With r²SCAN ΔSCF on r²SCAN+rVV10 geometries, we obtain for a surface Ta atom (bonded to 3 N, and to 2 C and Mo of the adsorbate; level with the adsorbate-free surface's top heavy atom) beside reacted Mo(CO)6 (split into C5MoO5 (on Ta) and CO (on Ta)) on bare θ-TaN(0001), ending in Ta (areal coverage of 1.12 per square nanometer) (remark: its lab check passed, but had no case like this; the surface is metastable, as it has a lower form; other products may be lower) a Ta 4f7/2 binding energy shift relative to the substrate peak of -0.33 eV, a Ta 4f7/2 XPS shift due to initial-state effects, measured from the substrate's own peak of -0.14 eV and a final-state (screening) contribution to the Ta 4f7/2 binding energy shift from the substrate line of -0.19 eV.
Calculations on a Ta atom (in a molecule with no bond to the surface; bonded to 5 N) of intact adsorbed Ta(NMe2)5 on (0001) face of beta-Si$_{3}$N$_{4}$ bearing 6.0 NH$_{2}$ and 6.0 NH species per square nanometre (areal coverage of 0.67 per square nanometer) with r²SCAN ΔSCF on r²SCAN+rVV10 geometries (remark: not checked against measurements; less sure for a transition metal in a compound) yield a Ta 4f7/2 core-level binding-energy shift relative to Ta with 5 N neighbours in gaseous PDMAT of -0.74 eV, an initial-state part of the Ta 4f7/2 shift (relative to Ta bonded to 5 N in gaseous Ta(NMe2)5) of -0.09 eV and a final-state (screening) part of the Ta 4f7/2 shift (relative to Ta bonded to 5 N in gaseous Ta(NMe2)5) of -0.65 eV.
With PBEsol ΔSCF on r²SCAN+rVV10 geometries, we obtain for a Ta atom (in Cl4Ta; bonded to 4 Cl, and to 2 N of the surface) of reacted TaCl5 (split into Cl4Ta (on Al and N) and Cl (on Al)) on pristine AlN(10$\bar{1}$0) (areal coverage of 1.08 per square nanometer) (remark: not checked against measurements; other products may be lower; less sure for a transition metal in a compound) a ΔE$_{B}$(Ta 4f7/2) relative to Ta bound to 5 Cl in TaCl$_{5}$(g) of -2.91 eV.
With PBEsol ΔSCF on r²SCAN+rVV10 geometries, we obtain for a Ta atom (in C8H24N4Ta; bonded to 4 N, and to 2 O of the surface) of the adsorbed product of the step O-H* + Ta(NMe2)5 → O-Ta(NMe2)4* + HNMe2 on non-crystalline Ta$_{2}$O$_{5}$ carrying 4.7 OH per nm² of surface (areal coverage of 0.79 per square nanometer) (remark: its lab check passed, but had no case like this; one small patch, and a learned potential made the glass; the surface is metastable, as it has a lower form; the product may have lower forms; less sure for a transition metal in a compound) a Ta 4f7/2 binding energy shift relative to the substrate peak of -1.66 eV.
With PBEsol ΔSCF on r²SCAN+rVV10 geometries, we obtain for a Ta atom (bonded to 5 Cl, and to O of the surface) of intact adsorbed TaCl5 on pristine MgO(100) (areal coverage of 0.71 per square nanometer) (remark: not checked against measurements; a bond of the surface opens; less sure, as electrons probably drifted into a level that the hole pulls down; less sure for a transition metal in a compound) a ΔE$_{B}$(Ta 4f7/2) relative to Ta bound to 5 Cl in TaCl$_{5}$(g) of -2.61 eV.
Calculations on a Ta atom (bonded to 5 F, and to O of the surface) of intact adsorbed TaF5 on low-cristobalite SiO$_{2}$ (101) facet carrying trimethylsilyloxy groups at 2.4/nm² and OH at 2.4/nm² (areal coverage of 0.61 per square nanometer) with r²SCAN ΔSCF on r²SCAN+rVV10 geometries (remark: not checked against measurements; one of several forms of this termination; less sure, as electrons probably drifted into a level that the hole pulls down; less sure for a transition metal in a compound) yield a ΔE$_{B}$(Ta 4f7/2) relative to Ta bound to 5 F in TaF$_{5}$(g) of -2.26 eV and a final-state contribution to the Ta 4f7/2 core-level shift relative to Ta bonded to 5 F in gas-phase TaF$_{5}$ of -1.30 eV.